Calculated properties

r2SCAN predicts that Heusler Ru$_{2}$SnZr has a density of states N(E) averaged over approximately E$_{F}$ ± 0.2 eV of 0.086 states/eV per atom, an arithmetic mean of the Voigt and Reuss shear moduli of 114.5 GPa, a VRH Young's modulus of 290.5 GPa, a stiffness matrix element C11 of 364.5 GPa, a stiffness matrix element C12 of 131.8 GPa and a stiffness matrix element C44 of 113.3 GPa.
r2SCAN gives Mg2Cu2BiSb (P-4m2) an incompressibility of 69 GPa.
r²SCAN+D3(BJ) predicts that Sc$_{2}$SiTe$_{5}$Y$_{3}$ (#12) (+1.6% (010) biaxial strain) has a density of states N(E) averaged over approximately E$_{F}$ ± 0.4 eV of 0.310 states/eV per atom, an energy relative to the unstrained structure of 6.376 meV per atom and an average in-plane stress (tensile positive) of 2.082 GPa.
PBEsol gives AsGeLa$_{4}$Te$_{2}$ (#10) a volume per atom of 30.9 Å³/atom.
HSE06+D3 gives C$_{8}$H$_{8}$O$_{2}$Te$_{2}$ (#2) (+1% (001) biaxial strain, out-of-plane dimension fixed) a computed E$_{g}$ of 1.24 eV.
PBEsol+DMFT gives Cu$_{2}$S$_{3}$ (#166) a largest persistent d-electron local moment in the paramagnet of 0.025 μB, a largest instantaneous d-shell magnetic moment of 0.558 μB and a quasiparticle mass enhancement of 1.017.
PBEsol gives Pb4Cd2TeSSe4 (C2) (-1.6% biaxial strain in the (100) plane) a volume per atom of 26.4 Å³/atom.
PBEsol+SOC predicts that CoIn$_{2}$Sc$_{3}$ (#123) (at 5 GPa) has a net magnetization of 0.00 Bohr magnetons per atom.